Calculated properties

| crystal | space group | case | method | result |
|---|---|---|---|---|
| SrInN | P4/nmm | - | PET-MAD-S 1.6 (machine-learned potential) | lowest optical phonon at the zone centre (negative if imaginary) 85.34 cm⁻¹ |
| SnHf2S3Se3 | P3m1, #156 | (0001) biaxial strain, ε = -1.5% | r2SCAN+D3(BJ) | lowest optical phonon at the zone centre (negative if imaginary) 18.39 cm⁻¹ |
| Be4CdS4Se | R3m, #160 | - | GGA-PBEsol | lowest optical phonon at the zone centre (negative if imaginary) 40.57 cm⁻¹ |
| ordered Sn0.8Ge0.2Se | I4, #79 | - | GGA-PBEsol | lowest optical phonon at the zone centre (negative if imaginary) 25.69 cm⁻¹ |
| Rb2CdF2Cl2 | I4/mmm | at 3 GPa | HSE06 | lowest optical phonon at the zone centre (negative if imaginary) 56.42 cm⁻¹ |
| BaSr3Ni4Si4 | I4mm | - | GGA-PBEsol | lowest optical phonon at the zone centre (negative if imaginary) 75.88 cm⁻¹ |
| ZrS3 | P21/m, #11 | - | rVV10 | lowest optical phonon at the zone centre (negative if imaginary) 76.19 cm⁻¹ |
| Ge3Si3C2 | Pmm2 | at 1.5 GPa | r²SCAN | lowest optical phonon at the zone centre (negative if imaginary) 94.99 cm⁻¹ |
| Tl2Li2STe3 | C2, #5 | - | GGA-PBEsol | lowest optical phonon at the zone centre (negative if imaginary) 35.63 cm⁻¹ |
| Zn2Cd2SeS3 | C2, #5 | - | r²SCAN | lowest optical phonon at the zone centre (negative if imaginary) 60.91 cm⁻¹; mean electronic relative permittivity 5.746; long-wavelength refractive index (mean over directions) 2.397 |
| ilmenite-type TiSnO3 | R-3, #148 | - | GGA-PBEsol | lowest optical phonon at the zone centre (negative if imaginary) 82.66 cm⁻¹ |
| ordered Ti3In0.5Ga0.5 | P-6m2, #187 | lattice parameters set to Ti6InBi values | HSE06 | lowest optical phonon at the zone centre (negative if imaginary) 82.27 cm⁻¹ |